We ran PBEsol on HSE06 geometries on Nb on Si's site in diamond cubic Si [Fd-3m] (charge -1, spin 1, about Td symmetry, nucleus: Si with 4 Si at 2.34 to 2.36 Å, 3.89 Å from the atom with the most spin, mean of 12 alike) and found that its net spin within the atom's Voronoi cell is 0.017 electrons.

When the Tiᵢ defect in 4H-SiC (4H polytype, charge +1, spin 3/2, about C3v symmetry, nucleus: C with 4 Si at 1.79 to 1.89 Å, 4.0 Å from the atom with the most spin, mean of 3 alike) is calculated with r2SCAN on HSE06 geometries, the net spin within the atom's Voronoi cell is 0.013 electrons.

We ran r2SCAN on HSE06 geometries on the Cr(Hf) defect in baddeleyite-type HfO₂ (charge -2, spin 2, about C1 symmetry, nucleus: O with 3 Hf at 2.06 to 2.15 Å, 2.71 Å from the atom with the most spin) and found that its net spin within the atom's Voronoi cell is 0.025 electrons.

When Sn on Si's site next to interstitial O in α-quartz SiO2 [P3221] (charge +1, spin 1/2, about C1 symmetry, nucleus: Si with 4 O at 1.58 to 1.74 Å, 2.32 Å from the atom with the most spin) is calculated with HSE06, the net spin within the atom's Voronoi cell is 0.001 electrons, the site-projected net spin of s character (PAW sphere) is -0.001 electrons, the Np↑ − Np↓ in the atom's PAW sphere is -0.002 electrons and the d-orbital spin population in the atom's PAW sphere is 0.001 electrons.